Computed values

H-passivated Si(111), reaction Si2H6(g) + H* → SiH3* + SiH4(g) (exchange with a surface group; the molecule's Si atom gives one of its own H atoms to the leaving group, and takes the surface's) at a surface Si atom, 1.15 nm² simulation cell by transition-state theory on ωB97M-V//r²SCAN+rVV10 with a CCSD(T) cluster correction (remark: not checked against measurements; a higher saddle may lie on the way) → log10 of the rate in s⁻¹ per unoccupied site for gas-phase reactant at 1 Torr crossing the barrier at 400 °C -9.5, log10 of the rate in s⁻¹ per unoccupied site for gas-phase reactant at 1 Torr crossing the barrier at 600 °C -6.6, log10 of the rate in s⁻¹ per unoccupied site for gas-phase reactant at 1 Torr crossing the barrier at 800 °C -4.8, log10 of the rate in s⁻¹ per unoccupied site for gas-phase reactant at 1 Torr crossing the barrier at 1000 °C -3.5, lg(k/s⁻¹), adsorbed state → TS, at 400 °C -1.6, lg(k/s⁻¹), adsorbed state → TS, at 600 °C 1.5